| Compound | Symmetry | System | Functional | Remark | Defect formation energy [eV] |
|---|---|---|---|---|---|
| ordered Hg₀.₂Zn₀.₈S | I4̄ | neutral Znᵢ defect, supercell size: 40 atoms, reference: pure elements | PBEsol | - | 2.49 |
| La₂Pt₃InGe₄ | P4̄m2 | neutral Ge_{Pt} defect (5-fold site), supercell size: 30 atoms, reference: pure elements | SG4 | doubtful: it includes the strain energy of another functional's geometry | 1.63 |
| Zr2Ti2VC5 | R-3m | neutral V-on-Ti antisite, 40-atom cell, from the pure elements | MACE-MPA-0 (machine-learned potential) | - | 0.94 |
| InGa2PAs2 | Cm | neutral P-on-As antisite (next to 3 Ga and 1 In), 36-atom cell, from the pure elements | r²SCAN | - | -0.04 |
| HfNiGe | F4̄3m | neutral V_{Ge} defect, supercell size: 24 atoms, reference: pure elements | HSE06 | doubtful: it includes the strain energy of another functional's geometry | 4.87 |
| PtAu3 | Pmmm | neutral Pt-on-Au antisite (next to 8 Au and 4 Pt), 32-atom cell, Pt-rich | PBEsol | - | 0.15 |
| Zr₃Pd₂Zn₇ | C2/m | neutral V_{Zr} defect (20-fold site), supercell size: 36 atoms, reference: pure elements | r2SCAN+rVV10+SOC | doubtful: it includes the strain energy of another functional's geometry | 3.91 |
| Mg6YTi | P4/mmm | neutral Ti-on-Y antisite, 32-atom cell, from the pure elements | SOGGA | doubtful: it includes the strain energy of another functional's geometry | 1.08 |